DFT results

Cs$_{2}$Mg$_{3}$SnP$_{4}$ (31$\bar{1}$) in Cm
functional: r2SCAN+rVV10
E$_{surf}$: 0.50 J/m2

TeS$_{4}$O$_{14}$ (001) in P2$_{1}$/c
functional: r2SCAN+rVV10
E$_{surf}$: 0.25 J/m2

Ta$_{2}$V$_{3}$Os (10$\bar{1}$7) in R$\bar{3}$m
functional: r2SCAN
E$_{surf}$: 3.56 J/m2

Nb$_{3}$B$_{2}$ (221) in P4/mbm
functional: r2SCAN
E$_{surf}$: 3.22 J/m2

G-phase Hf$_{6}$Ni$_{16}$Si$_{7}$ (331), NSP calculation
functional: r2SCAN
E$_{surf}$: 2.53 J/m2

ZrZn$_{16}$Ge$_{15}$As$_{8}$P$_{24}$ (1$\bar{1}$1) in P1
functional: r2SCAN
E$_{surf}$: 0.92 J/m2

ZrRhSi$_{2}$ (211) in Pnma
functional: r2SCAN
E$_{surf}$: 1.51 J/m2

YNi$_{4}$Pt (201) in Cmmm
functional: r2SCAN
E$_{surf}$: 1.99 J/m2

Mo$_{8}$Ga$_{41}$ (10$\bar{1}$0) in R$\bar{3}$
functional: r2SCAN
E$_{surf}$: 0.99 J/m2

Cu$_{9}$Al$_{27}$As$_{17}$NSe$_{18}$ (001) in Pmm2
functional: r2SCAN
remark: may be polar
E$_{surf}$: 0.78 J/m2

K$_{2}$Ti$_{2}$O$_{5}$ (potassium dititanate) in C2/m, (111) face
functional: r2SCAN
E$_{surf}$: 0.55 J/m2

CaLa$_{7}$Ta$_{8}$O$_{8}$N$_{16}$ (13$\bar{1}$) in P1
functional: r2SCAN
E$_{surf}$: 1.53 J/m2

Sc2PdAl8 in P4/mmm, (001) surface
functional: r2SCAN
E$_{surf}$: 1.40 J/m2

Zn$_{16}$Ti$_{7}$SiO$_{32}$ (22$\bar{1}$) in C2/m
functional: r2SCAN
remark: may be polar
E$_{surf}$: 1.40 J/m2

Ba7Sr(O2)8 in I-42m, (105) surface
functional: r2SCAN
E$_{surf}$: 0.64 J/m2

Nb$_{5}$Mo (31$\bar{2}$) in C2/m
functional: r2SCAN
E$_{surf}$: 2.54 J/m2

Li$_{2}$AlBO$_{4}$ (101) in I$\bar{4}$
functional: r2SCAN
E$_{surf}$: 1.13 J/m2

ordered Ba$_{0.875}$Sr$_{0.125}$Zn$_{2}$O$_{3}$ (111) in Fmmm
functional: r2SCAN
E$_{surf}$: 0.91 J/m2

CaLa$_{2}$S$_{4}$ (calcium lanthanum sulfide) in I$\bar{4}$2d, (112) face
functional: r2SCAN+rVV10
E$_{surf}$: 0.87 J/m2

Ca$_{2}$MnF$_{6}$ (101) in I4/mmm
functional: r2SCAN+U
E$_{surf}$: 0.60 J/m2

Zr$_{2}$RhAu$_{5}$ (001) in P4mm
functional: r2SCAN
E$_{surf}$: 1.10 J/m2

Ba$_{8}$Sr$_{7}$Bi$_{8}$In$_{8}$ZrO$_{48}$ (010) in P1
functional: r2SCAN
remark: may be polar
E$_{surf}$: 0.97 J/m2

AcIr$_{3}$Ga$_{2}$ (10$\bar{1}$1) in P6/mmm
functional: r2SCAN
E$_{surf}$: 1.65 J/m2

RhTe$_{7}$Se$_{32}$ (210) in P1
functional: r2SCAN+rVV10
remark: perhaps lowered by a distortion
E$_{surf}$: 0.21 J/m2